Calculated properties

| formula | theory | remark | thermochemical threshold energy at 0 K [eV] |
|---|---|---|---|
| electron-induced loss of a singly charged hydrogen cation from gas-phase SbH2(NiPr2) leaving neutral SbH(NiPr2) and 2 free electrons | CCSD(T)//ωB97X-D3(BJ) | not checked against measurements | 16.20 |